Computed values

compound; symmetry; system; functional; remark; VRH Poisson's ratio; aggregate compressional wave velocity VP [km s⁻¹]; isotropic aggregate VS [km s⁻¹]; Debye temperature derived from elastic moduli [K]; experiment
simple cubic Si; -; -; LDA; -; 0.377; 6.864; 3.046; 407.7; "Si (Fd-3m): longitudinal speed of sound = 9101 m/s, Debye temperature = 640 K; Si (cubic, Fd-3m): Poisson's ratio = 0.28, transverse speed of sound = 5.344 km/s (0 K)"
TaCu2; Fd-3m; -; PBEsol; -; 0.363; 4.623; 2.142; 303.2; -
rhombohedral Fe6C3N2; R-3m; -; r2SCAN; -; 0.394; 7.032; 2.945; 476.0; -
cubic Ag3PTe4; P-43m; -; PBEsol; -; 0.442; 3.190; 1.032; 112.1; -
cubic intermetallic Mo3Au; Pm-3n; -; r2SCAN; -; 0.376; 5.260; 2.346; 313.6; -
cubic intermetallic Hf3Pt; Pm-3n; -; PBEsol; -; 0.379; 3.637; 1.606; 202.2; -
cubic intermetallic Ta7Ir; Im-3m; -; r2SCAN; -; 0.393; 4.100; 1.723; 224.2; -
cubic Ba2CaSeO6; Fm-3m; -; PBEsol; -; 0.255; 6.047; 3.468; 480.3; -
LiH; Fm-3m; -; PBEsol; -; 0.070; 10.76; 7.316; 1193; Poisson's ratio = 0.089 (polycrystal, 298 K, 7Li isotope, Voigt average of single-crystal constants, ultrasound), longitudinal speed of sound = 10.67 km/s (polycrystal, 298 K, 6Li isotope, ultrasound), transverse speed of sound = 6.83 km/s (polycrystal, 298 K, 7Li isotope, Voigt average of single-crystal constants, ultrasound), Debye temperature = 953 K (0 to 300 K, calorimetric, 7Li isotope, average over 0-300 K)
full-Heusler TiFe2Si; -; -; r2SCAN; -; 0.224; 8.325; 4.964; 729.7; -
Ta3Ni; Pm-3n; -; r2SCAN; -; 0.291; 4.794; 2.605; 341.6; -
cubic intermetallic La3RuPb; Pm-3m; with the lattice vectors of La3RuSn; PBEsol; -; 0.299; 3.534; 1.891; 200.4; -
orthorhombic intermetallic Fe2Mn; Immm; -; PBEsol; "not the ground state; doubtful"; 0.196; 6.628; 4.075; 614.6; -
cubic intermetallic BaPdZn3; Pm-3m; -; HSE06; -; 0.320; 3.715; 1.913; 221.3; -
cubic intermetallic LiHfRhSn; F-43m; -; PBEsol; -; 0.276; 4.814; 2.678; 351.3; -
VFeIr2; Pmmm; -; PBEsol; -; 0.272; 5.419; 3.031; 427.2; -